Simulation summary

r2SCAN with HSE06 band edges run on interface between Mo and CdTe(001) (remark: this method failed a lab check: a barrier's change between two contacts on one III–V crystal; this method failed a lab check: a barrier's change between two nitrides or other such compounds on Si or Ge) finished: electron injection barrier = 0.551 eV, hole injection barrier = 0.692 eV; vs measured: Mo on CdTe: Schottky barrier for holes 0.51 eV (film, back contact of CdTe solar cell, highest value found, J-V-T)
r2SCAN+rVV10 run on BaNb2O6(021) (C2221)/Si(100) (Fd-3m) finished: work per unit area to separate the interface into two free surfaces = 1.63 J m-2, minimum distance across the interface d_min = 1.65 angstrom, interface dipole Δ = -1.65 eV
r2SCAN+rVV10 with HSE06 band edges run on Fm-3m TaC(100) on P-421m AgYTe2(001) (remark: this method failed a lab check: a barrier's change between two metals on one substrate) finished: electron injection barrier = 0.487 eV, hole injection barrier = 0.950 eV
r2SCAN+rVV10 run on GaP(100) (F-43m)/Ba3P4(110) (Fdd2) finished: work per unit area to separate the interface into two free surfaces = 0.877 J m-2, minimum distance across the interface d_min = 2.19 angstrom, interface dipole Δ = 1.71 eV
r2SCAN+rVV10 run on ZnF2(110) (P42/mnm)/Ba5Sb4(100) (Cmce) finished: work per unit area to separate the interface into two free surfaces = 1.34 J m-2, minimum distance across the interface d_min = 2.50 angstrom, interface dipole Δ = 0.269 eV
r2SCAN+rVV10 run on Ca2Si(100) (Pnma)/BaSnO3(100) (Pm-3m) finished: work per unit area to separate the interface into two free surfaces = 2.91 J m-2, minimum distance across the interface d_min = 2.35 angstrom, interface dipole Δ = -0.995 eV
r2SCAN+rVV10 with HSE06 band edges run on Au(111) (Fm-3m) on LiNbO3(11-20) (R3c) (remark: this method failed a lab check: a barrier's change between two metals on one substrate) finished: electron injection barrier = 1.20 eV, hole injection barrier = 3.84 eV
r2SCAN with hybrid band edges run on Ca0.9B0.1O1.05/GaN (remark: a learned potential made the glass) finished: barrier height for holes going from the semiconductor to the insulator = 0.541 eV
r2SCAN+rVV10 run on Al(111) (Fm-3m)/SrCaGe(001) (Pnma) finished: minimum distance across the interface d_min = 2.50 angstrom, interface dipole Δ = 1.57 eV
r2SCAN+rVV10 with HSE06 band edges run on MgAg(110) (Pm-3m) on Y2SiO5(20-1) (C2/c) (remark: this method failed a lab check: a barrier's change between two metals on one substrate) finished: electron injection barrier = 1.76 eV, hole injection barrier = 4.80 eV
r2SCAN+rVV10 run on TiAl3(101) (I4/mmm)/PtSi(100) (Pnma) finished: work per unit area to separate the interface into two free surfaces = 3.67 J m-2, minimum distance across the interface d_min = 2.41 angstrom, contact potential = -0.618 eV
r2SCAN+rVV10 run on YI3(0001) (R-3)/CaF2(111) (Fm-3m) finished: work per unit area to separate the interface into two free surfaces = 0.184 J m-2, minimum distance across the interface d_min = 3.25 angstrom, interface dipole Δ = -0.171 eV
r2SCAN+rVV10 run on Cmcm InBr(010) on P3221 SiO2(01-11), fit 3 finished: minimum distance across the interface d_min = 2.15 angstrom
a dielectric-dependent hybrid + spin-orbit coupling run on interface of β-Al0.25In0.25Ga1.5O3 with β-AlGa0.75In0.25O3 (substrate: β-Ga2O3(010)) (remark: this method failed a lab check: barrier for holes) finished: barrier height for holes going from the first layer to the second layer = 0.0948 eV
r2SCAN+rVV10 with HSE06 band edges run on 1L-α-In2Se3 (octahedral In down) in contact with Ta2Se (remark: this method failed a lab check: a barrier's change between two contacts, against spectra) finished: electron injection barrier = -0.431 eV, hole injection barrier = 1.97 eV
r2SCAN with HSE06 band edges run on interface between TiSi and GaSb(110) (remark: this method failed a lab check: a barrier's change between two contacts on one III–V crystal; this method failed a lab check: a barrier's change between two nitrides or other such compounds on Si or Ge) finished: electron injection barrier = 0.383 eV, hole injection barrier = 0.154 eV
r2SCAN+rVV10 with HSE06 band edges run on TaN(10-10) (P-62m) on Ba2CaWO6(101) (I4/m) (remark: this method failed a lab check: a barrier's change between two metals on one substrate) finished: electron injection barrier = 0.306 eV, hole injection barrier = 3.94 eV
r2SCAN+rVV10 with HSE06 band edges run on MgRh2O4(100) (Fd-3m)/BaHfN2(001) (P4/nmm) junction finished: barrier height for holes going from the film to the substrate = -0.953 eV, barrier height for electrons going from the substrate to the film = 0.0222 eV
r2SCAN+rVV10 run on Fm-3m CaF2(110) on P4mm BaTiO3(100), fit 2 finished: work per unit area to separate the interface into two free surfaces = 1.43 J m-2, minimum distance across the interface d_min = 2.04 angstrom, interface dipole Δ = -1.26 eV
r2SCAN+rVV10 run on Na(100) (Im-3m)/CuFeO2(01-12) (R-3m) (remark: this method failed a lab check: work of separation) finished: work per unit area to separate the interface into two free surfaces = 1.05 J m-2
r2SCAN+rVV10 run on CaS(100) (Fm-3m)/BaTe2(101) (I4/mcm) finished: work per unit area to separate the interface into two free surfaces = 0.430 J m-2, minimum distance across the interface d_min = 3.09 angstrom, interface dipole Δ = -0.0509 eV
r2SCAN+rVV10 run on WSi2(110) (I4/mmm)/Hf5Si3(0001) (P63/mcm) finished: work per unit area to separate the interface into two free surfaces = 3.50 J m-2, minimum distance across the interface d_min = 2.32 angstrom, contact potential = 1.18 eV
r2SCAN+rVV10 with HSE06 band edges run on BiITe on WSi2N4 finished: barrier height for electrons going from the bottom layer to the top layer = -1.63 eV
HSE06 with r2SCAN's spin-orbit shift run on 2D heterostructure BiTeCl/PbI2 finished: calculated band gap of the bottom layer = 2.54 eV, calculated band gap of the top layer = 1.54 eV